Calculated properties

Q: What does HSE06 hybrid DFT give for trigonal AlAsInP [P3m1, #156] (uniaxially strained by -4.5% along [1-100])?
A: The computed smallest direct gap is 1.893 eV.